Computed values

Q: What does SOGGA give for TiMoP2 (P-3m1, trigonal)?
A: The density of states within about 0.2 eV of the Fermi level is 0.434 states/eV per atom and the mean Fermi velocity is 3.218 10⁵ m/s.

Task: estimate the r²SCAN+D3(BJ) result for PtSnTe3S (P3m1, trigonal) (-0.5% uniaxial strain along [11-20]).
Answer: density of states within about 0.2 eV of the Fermi level 0.338 states/eV per atom, energy relative to the unstrained cell 0.088 meV/atom and uniaxial stress, positive in tension -0.268 GPa

Q: What does DFT (LDA) give for La3AlO (P4/mmm, tetragonal)?
A: The density of states within about 0.2 eV of the Fermi level is 0.945 states/eV per atom.

Task: estimate the optB86b-vdW result for rocksalt indium(III) phosphide (Fm-3m, cubic).
Answer: density of states within about 0.2 eV of the Fermi level 0.557 states/eV per atom and mean Fermi velocity 7.229 10⁵ m/s

Task: estimate the r²SCAN+SOC result for TaZr3C4 (Pm-3m, cubic).
Answer: density of states within about 0.2 eV of the Fermi level 0.194 states/eV per atom

Task: estimate the MGGAC result for MoCuAl4 (P4/mmm, tetragonal).
Answer: density of states within about 0.2 eV of the Fermi level 0.440 states/eV per atom

Q: What does LDA (VWN) give for CuPdAs (F-43m, cubic)?
A: The density of states within about 0.2 eV of the Fermi level is 0.521 states/eV per atom and the mean Fermi velocity is 7.470 10⁵ m/s.

Q: What does optPBE-vdW give for Mn2GaSi (P4/mmm, tetragonal)?
A: The density of states within about 0.2 eV of the Fermi level is 0.637 states/eV per atom, the mean Fermi velocity is 3.646 10⁵ m/s, the spin polarisation near the Fermi level is -41.04 % and the largest spin moment on one atom is 2.130 μB.

Task: estimate the r²SCAN+D3(BJ)-ATM result for SbTeO (I4/mmm, tetragonal).
Answer: density of states within about 0.2 eV of the Fermi level 0.144 states/eV per atom

Task: estimate the DFT-PBEsol result for Sr2PtZn3 (R-3m, rhombohedral).
Answer: density of states within about 0.2 eV of the Fermi level 0.579 states/eV per atom, shear modulus (Hill average) 26.64 GPa, Young's modulus (Hill average) 70.08 GPa, elastic constant C11 95.51 GPa, elastic constant C12 44.97 GPa and elastic constant C13 48.32 GPa

Task: estimate the rSCAN result for Zn2Si (P-3m1, trigonal) (on the lattice of Zn2Ga).
Answer: density of states within about 0.2 eV of the Fermi level 0.290 states/eV per atom and mean Fermi velocity 12.44 10⁵ m/s

Q: What does AM05+SOC give for W (P6/mmm)?
A: The density of states within about 0.2 eV of the Fermi level is 1.202 states/eV per atom and the mean Fermi velocity is 3.210 10⁵ m/s.